Simulation summary

Formula & Case & Functional & Remark & Transition level below conduction band (0/-1) [eV] & Transition level above valence band (0/-1) [eV] \\
\hline
O-site N dopant in a-InGaZnO4 & first shell of the O site before the defect is introduced: Ga at 1.91 Å, In at 2.14, 2.26 and 2.33 Å & r²SCAN & a learned potential made the glass; not checked against measurements, and a related check on crystals missed; a single hole may be bound too weakly; one site in one model & 0.58 & 0.81 \\